First-principles data

Within r2SCAN meta-GGA, tetragonal Na₄RuO₄ (space group I4/m) is found to have a net spin moment of 0.44 μ_B/atom.
Co3Au (space group P-3) was studied in r2SCAN meta-GGA, where its net spin moment equals 1.38 μ_B/atom.
Within r2SCAN meta-GGA, cubic VWCr₂ (space group Fm-3m) is found to have a net spin moment of 0.17 μ_B/atom.
monoclinic NbVO₅ (space group Pc) was studied in r2SCAN meta-GGA, where its net spin moment equals 0.00 μ_B/atom.
Within r2SCAN meta-GGA, Mn3Fe2Al3 (space group P63/mcm) is found to have a net spin moment of 1.76 μ_B/atom.
tetragonal baria (space group P-4b2) was studied in r2SCAN meta-GGA, where its net spin moment equals 0.00 μ_B/atom.
Within r2SCAN meta-GGA, triclinic Ca₂Sc₂O₅ (space group P-1) is found to have a net spin moment of 0.00 μ_B/atom.
tetragonal CuFe₂O₂F₄ (space group P4₂/mnm) was studied in r2SCAN+rVV10, where its net spin moment equals 0.00 μ_B/atom.
cubic PdGeF₆ (space group Fm-3m) was studied in HSE06 hybrid DFT, where its net spin moment equals 0.00 μ_B/atom.
Within r2SCAN+rVV10, cubic Th₂SbTe (space group Fm-3m) is found to have a net spin moment of 0.00 μ_B/atom.
Within r2SCAN meta-GGA, MgGeO3 (space group R-3c) is found to have a net spin moment of 0.00 μ_B/atom.
SmAlSF4 (space group P63/mmc) was studied in r2SCAN+rVV10 (remark: 4f moments left out), where its net spin moment equals 0.00 μ_B/atom.
triclinic Tl₂MoO₆ (space group P-1) was studied in r2SCAN meta-GGA, where its net spin moment equals 0.00 μ_B/atom.
Within r2SCAN+rVV10, triclinic CoGeS₄ (space group P1) (remark: the magnetic order is undecided) is found to have a net spin moment of 0.09 μ_B/atom.
hexagonal Fe₂NiSb₂ (space group P-6m2) was studied in r2SCAN meta-GGA, where its net spin moment equals 0.00 μ_B/atom.
Within r2SCAN meta-GGA, MoO (space group I41/amd) is found to have a net spin moment of 0.00 μ_B/atom.